Q: What does PBEsol on HSE06 geometries give for substitutional Nb on the Mg site ($\mathrm{Nb_{Mg}}$) in magnesium oxide (Fm-3m, No. 225) (charge +1, spin 1, about D4h symmetry)?
A: The net spin on all the Mg atoms is 0.08 electrons, the net spin on all the Nb atoms is 1.42 electrons and the net spin on all the O atoms is 0.49 electrons.